First-principles data

With HSE06 hybrid DFT, we obtain for Ca2FeAlPO3 (P4/nmm, #129) a calculated E_gap of 0.67 eV.
With r2SCAN with independent particles and HSE06's gap, we obtain for alpha-strontium germanate an Abbe value of 50.2, a variation of the optical absorption onset with polarisation of 0.32 eV, an IPA optical dielectric constant of 2.81, a photovoltaic efficiency limit for an absorber thickness of 500 nm of 0.0 % and an absorption coefficient at 589 nm of 0.00 per μm.
Calculations on Ca3SnSe4 (R-3m, #166) (temperature: 300) with r2SCAN+rVV10 yield a lattice thermal conductivity along the c axis at room temperature (BTE, r2SCAN) of 1.92 W/mK.
Calculations on the (01-11) surface of Lu2O2S (P-3m1) with r2SCAN meta-GGA yield a VBM depth below vacuum of 5.49 eV.
With r2SCAN meta-GGA, we obtain for PbZrO4 (P2/c, #13) (temperature: 300) a lattice thermal conductivity along the c axis at room temperature (BTE, r2SCAN) of 10.15 W/mK.
With phonons alone in r2SCAN, at 300 K, we obtain for Sc5Ni2Al3 (Cmcm) a r2SCAN electron mean free path at room temperature of 3.3 nm.
Experimentally, La2Sn2O7 (Fd-3m) has a band gap of 4.3 eV (pyrochlore). Calculations on La2Sn2O7 (Fd-3m) with HSE06 hybrid DFT yield a calculated E_gap of 4.48 eV.
With r2SCAN+rVV10, we obtain for Y3CBi (Pm-3m, #221) a shear modulus μ of 57 GPa and a Young's modulus of 139 GPa.
Calculations on the (001) facet of ScV2Al4 (I4/mmm, #139) with DFT (PBEsol) yield a γ_surf of 2.03 J/m2.
With rev-vdW-DF2, we obtain for Th2Ru2Pb (Cmmm) a mass density of 12.18 g/cm³, a decomposition energy ΔEd (compound minus competing phases) of -55 meV/atom and a D(EF) of 0.62 per eV per atom.
With r2SCAN's bands fitted to HSE06's (with spin-orbit coupling), we obtain for Bi2SeS2 (R-3m) a SOC-included HSE06 gap of the input bands of 0.46 eV.
With r2SCAN, for the best-conducting or the mean polarisation, we obtain for AlB2-type titanium diboride (P6/mmm, #191) (remark: above a zero of ε1 at 0.56 eV that is too damped to count) a first plasmon energy Ep (best-conducting or mean polarisation) of 23.12 eV.
With r2SCAN meta-GGA, we obtain for the (100) facet of GaV3O9 (C2/c, #15) a γ_surf of 0.65 J/m2.
With r2SCAN+rVV10, we obtain for orthorhombic Ba2SiO4 (Pnma) an incompressibility of 85 GPa.
With r2SCAN meta-GGA, we obtain for Pd3Zn5 (P4/mmm, #123) a V/N of 13.9 Å3/atom.
Calculations on Pt3Al (P4/mbm, #127) with r2SCAN meta-GGA yield an incompressibility of 242 GPa.